Computed values

At the HSE06+D3 level, Hf9Se2S16 (C2/m) (middle pair) shows a calculated widest band gap in the vicinity of the Fermi level of 1.844 eV, a calculated energy of the lowest unoccupied state relative to the highest occupied state of 1.844 eV and a pairwise interaction energy ΔE_int (positive = repulsive) of -0.009 eV.

At the r2SCAN level, Cr5Co (Cmmm) (remark: doubtful) shows a total magnetic moment per atom of 0.5 Bohr magnetons per atom.

According to PBEsol, the (100) surface of Ag2Zn2Sn (P4/mbm) (11.8 Å film) has an avg. NN distance rNN of 2.687 Å, a slab thickness between the outermost nuclei of 9.372 Å and a shortest interatomic contact of 2.454 Å.

At the r2SCAN level, a neutral Cd interstitial in H8CdCuO4Cl4 (P-1) (36-atom cell) shows a net spin magnetic moment per cell of 0.001 μ_B and a largest on-site spin moment of 0.000 μ_B.

According to r2SCAN, the neutral Ge vacancy in VTaGe (P4/nmm, No. 129) (supercell size: 24 atoms) has a DOS within ~0.4 eV of EF of 0.558 states/eV per atom.

At the r2SCAN level, the (001) surface of Pt2Pd8Sn (C2/m) (5.9 Å film) shows a DOS within ~0.2 eV of EF of 1.251 states/eV per atom.

According to optB86b-vdW, the neutral S vacancy (site 8 of 9) in a sheet of ordered W0.4Mo0.6S1.8Se0.2 (30-atom supercell, referenced to the pure elements) (remark: doubtful: it includes the strain energy of another functional's geometry) has a formation enthalpy of 3.0 eV.

At the HISS level, a substitutional Nb impurity in palladium (site fraction 1/27) shows a DOS within ~0.4 eV of EF of 0.948 states/eV per atom.

At the HSE06 level, CdCaCu4Si2Te8 (Amm2, No. 38) shows a calculated VBM–CBM gap of 1.2 eV.

At the r2SCAN level, the (11-20) face of cobalt aluminide (P3m1, No. 156) (6.7-Å-thick slab) shows a DOS within ~0.2 eV of EF of 0.557 states/eV per atom, a spin polarization near EF of -19.62 % and a largest on-site spin moment of 1.851 μ_B.

At the PET-OMat-S (machine-learned potential) level, the (100) face of vanadium digermanide (I4/mmm, No. 139) (4.9-Å-thick slab) shows a specific surface energy of 1.3 J/m2.

At the r²SCAN+rVV10 level, the neutral Nb vacancy in GaCr4Nb (F-43m, No. 216) (supercell size: 24 atoms) shows a DOS within ~0.4 eV of EF of 0.777 states/eV per atom.

At the PBEsol level, substitutional Zr on the Cd site in chalcopyrite cadmium silicon arsenide (site fraction 1/8) shows a net spin magnetic moment per cell of 1.926 μ_B and a largest on-site spin moment of 0.724 μ_B.

At the PBEsol level, Sn4NiPd2 (R-3m, No. 166) shows a ΔEf of -0.4 eV per atom.

According to HISS, Pd5PtAs (P4/mmm, No. 123) has a DOS within ~0.4 eV of EF of 0.399 states/eV per atom.

At the r2SCAN level, the (11-20) face of AlAu6La2 (P-3m1, No. 164) (6.3-Å-thick slab) shows a specific surface energy of 0.9 J/m2.

At the MS0 level, the neutral Si vacancy (site 3 of 4) in NiPd3Si4 (Pm, No. 6) (supercell size: 32 atoms) shows a DOS within ~0.4 eV of EF of 0.244 states/eV per atom.

According to r2SCAN, the (001) surface of Lu2Te3 (Fddd) (18.9 Å film) has a specific surface energy of 0.4 J/m2.

According to HSE06, the (100) face of β-lanthanum disulfide (4.0-Å-thick slab) has a specific surface energy of 0.4 J/m2.

According to PBEsol, SnHfS3Se (Imm2, No. 44) has a ΔEf of -0.9 eV per atom.

According to AM05, the (11-20) face of AgNiF2 (R-3m, No. 166) (5.8-Å-thick slab) has a vacuum work function of 4.4 eV.

According to HSE06, double perovskite NbScSr2O6 (P2_1/c, No. 14) has a shortest interatomic contact of 1.980 Å.

At the r²SCAN+rVV10 level, ordered Mo0.25W0.75O3 (Cm, No. 8) shows a ΔE_mix vs. P21/m MoO3 and P21/m WO3 of 1.880 meV atom⁻¹.

According to r2SCAN, Pt substituting for Ir in CoIrSi4 (P4/mmm) (1 in 4) has a substitutional energy of 0.0 eV.